First-principles data

We ran HISS on the (110) surface of Ag<sub>8</sub>In<sub>3</sub> [C2/m, no. 12] (t<sub>film</sub> = 3.7 Å) and found that its vacuum work function is 4.13 eV.
When the (10-10) surface of Hf<sub>2</sub>GaN [P6<sub>3</sub>/mmc, no. 194] (t<sub>film</sub> = 8.3 Å) is calculated with HSE12, the vacuum work function is 4.00 eV.
When the (010) surface of BaSr<sub>4</sub>O<sub>5</sub> [C2/m, no. 12] (t<sub>film</sub> = 5.5 Å) is calculated with DFT-LDA, the CBM depth below vacuum is 1.26 eV.
We ran HSE06 hybrid DFT on the (110) surface of La<sub>9</sub>Ga<sub>4</sub> [I4/m, no. 87] (t<sub>film</sub> = 8.6 Å) and found that its electronic DOS in a window of about ±0.2 eV centered on the Fermi energy is 0.688 states/eV per atom.
When the (010) surface of KSr<sub>2</sub>RuO<sub>5</sub> [Immm, no. 71] (t<sub>film</sub> = 6.1 Å) is calculated with SevenNet-l3i5 (machine-learned potential) (remark: not the ground state), the γ<sub>surf</sub> is 0.78 J/m².
We ran r2SCAN meta-GGA on the (100) surface of GaAlAsSb [Pmm2, no. 25] (t<sub>film</sub> = 18.8 Å) and found that its γ<sub>surf</sub> is 0.67 J/m².
When BaSrZnP2 [Cmc21] is calculated with r2SCAN meta-GGA, the volume is 27.0 Å3/atom.
We ran rVV10 on Mg<sub>2</sub>ZnSn<sub>5</sub>O<sub>8</sub> [Pmm2, no. 25] and found that its harmonic average of the effective mass of holes over crystal directions is 1.664 mₑ and its ΔH<sub>mix</sub> relative to Mg<sub>3</sub>Sn<sub>5</sub>O<sub>8</sub> (P4mm) and Zn<sub>3</sub>Sn<sub>5</sub>O<sub>8</sub> (P4mm) is 1.975 meV per atom.
When the (010) surface of Cd4HgSeTe4 [Cm] (6.8 Å film) is calculated with HISS, the VBM depth below vacuum is 5.96 eV.
We ran DFT-LDA on Sn<sub>5</sub>Ge<sub>3</sub>Te<sub>4</sub> [Cm, no. 8] and found that its electronic DOS in a window of about ±0.4 eV centered on the Fermi energy is 0.269 states/eV per atom.
We ran HSE03 on the (110) surface of CoPtZn<sub>2</sub> [Fm-3m, no. 225] (t<sub>film</sub> = 8.3 Å) (remark: doubtful) and found that its DOS spin polarization near E<sub>F</sub> is -6.50 %.
When a neutral germanium-site vacancy (next to 2 Ge and 7 Sc) in Sc<sub>3</sub>Ge<sub>4</sub> [Cmcm, no. 63] (42-atom supercell) is calculated with HSE06 hybrid DFT, the electronic DOS in a window of about ±0.4 eV centered on the Fermi energy is 0.322 states/eV per atom.
We ran N12 on the (101) surface of Rh2PdSi2 [P4/mbm] (10.3 Å film) (remark: doubtful: it includes the strain energy of another functional's geometry) and found that its γ<sub>surf</sub> is 2.13 J/m².
We ran r2SCAN+rVV10 on Ta<sub>2</sub>Co<sub>2</sub>AlSb [I-42d, no. 122] and found that its theoretical direct gap E<sub>g</sub>,dir is 1.111 eV.
When a neutral Bi vacancy in Rh2AsBi [P21/c] (32-atom cell, from the pure elements) is calculated with BEEF-vdW (remark: doubtful: it includes the strain energy of another functional's geometry), the E<sub>form</sub> is 1.60 eV.
We ran r2SCAN meta-GGA on the neutral bismuth self-interstitial in AuBiAs [P2<sub>1</sub>3, no. 198] (24-atom supercell) and found that its electronic DOS in a window of about ±0.4 eV centered on the Fermi energy is 0.364 states/eV per atom.